DFT (PBEsol) run on Fr2TaOCl5 in I4mm finished: mean electron effective mass = 1.54 m_e
DFT (PBEsol) run on triclinic Ag₂AlGaCl₂Br₆ in P1 finished: mean electron effective mass = 0.44 m_e
r2SCAN meta-GGA run on tetragonal In₂Ga₂AlAs₅ in I-4m2 finished: mean electron effective mass = 0.05 m_e
r2SCAN meta-GGA run on orthorhombic ScTaO₄ in Pmn2₁ finished: mean electron effective mass = 0.91 m_e
r2SCAN meta-GGA run on monoclinic Hg₂Zn₃Se₂STe₂ in Cm finished: mean electron effective mass = 0.06 m_e
r2SCAN meta-GGA run on antifluorite K₂Po finished: mean electron effective mass = 0.27 m_e
HSE06 hybrid DFT run on monoclinic Rb₂Se₅ in C2/m finished: mean electron effective mass = 0.73 m_e
rev-vdW-DF2 run on triclinic Sn₃GeSe₄S₄ in P1 finished: mean electron effective mass = 0.22 m_e
DFT (PBEsol) run on monoclinic Sr₂Mg₃CdSb₂Bi₂ in Cm (remark: doubtful) finished: mean electron effective mass = 0.20 m_e
r²SCAN+D3(BJ) run on InGaAlTe3 in Cm finished: mean electron effective mass = 0.26 m_e
r2SCAN meta-GGA run on Al3As2Sb in Pmn21 finished: mean electron effective mass = 0.33 m_e
HISS run on rhombohedral CdInAsS in R3m finished: mean electron effective mass = 0.09 m_e
vdW-DF-cx run on Ge2SeTe in R3m finished: mean electron effective mass = 0.21 m_e
r2SCAN meta-GGA run on monoclinic BeZnHg₃Te₅ in Pm finished: mean electron effective mass = 0.04 m_e
DFT (PBEsol) run on SnGe2SiS8 in P2 finished: mean electron effective mass = 0.61 m_e
rSCAN run on monoclinic Pb₃Sn₂Se₂Te₃ in C2/m (remark: doubtful) finished: mean electron effective mass = 0.14 m_e
mBJ run on monoclinic ordered Mg₀.₃₇₅Zn₀.₆₂₅O in Pm finished: mean electron effective mass = 0.40 m_e
rev-vdW-DF2 run on HfSnPtS6 in Cm (remark: doubtful) finished: mean electron effective mass = 1.20 m_e
DFT (PBEsol) run on MgHgZnCdS4 in Pm (remark: doubtful: it relaxed to a cell whose proportions differ from the given one's by over 8%) finished: mean electron effective mass = 0.13 m_e
GLLB-SC run on Ga2GeSe in I-42d finished: mean electron effective mass = 0.04 m_e
HSE06 hybrid DFT run on hexagonal NaGaSi in P6₃/mmc finished: mean electron effective mass = 0.36 m_e
HSE06+D3(BJ) run on monoclinic HfSn₂S₄Se₂ in C2/m, sheet, 2 ML finished: mean electron effective mass = 0.61 m_e
r²SCAN+D3(BJ) run on monoclinic W₂S₂SeTe in Cm finished: mean electron effective mass = 0.50 m_e
DFT (PBEsol) run on monoclinic Lu₂Ge₂O₇ in C2/m finished: mean electron effective mass = 0.40 m_e
HSE12s run on rhombohedral BeZn₄S₃Te₂ in R3m finished: mean electron effective mass = 0.21 m_e
DFT-LDA run on orthorhombic Cs₃RbCd₂Sn₂Te₈ in P222 finished: mean electron effective mass = 0.37 m_e
r2SCAN meta-GGA run on SrTeH2F4 in P-1 (remark: doubtful) finished: mean electron effective mass = 0.54 m_e
DFT (PBEsol) run on monoclinic LaInZnSe₃ in P2₁/m finished: mean electron effective mass = 0.26 m_e
DFT (PBEsol) run on cubic Au₃TaS₄ in P-43m finished: mean electron effective mass = 0.22 m_e
HSE06 hybrid DFT run on tetragonal Cs₃TcO₄ in I-42m finished: mean electron effective mass = 1.02 m_e
r²SCAN+D3(BJ) run on monoclinic ordered GaTe₀.₅Se₀.₅ in C2/m, sheet, 2 ML finished: mean electron effective mass = 0.25 m_e
DFT (PBEsol) run on rhombohedral SrMgSe₂ in R-3m finished: mean electron effective mass = 0.40 m_e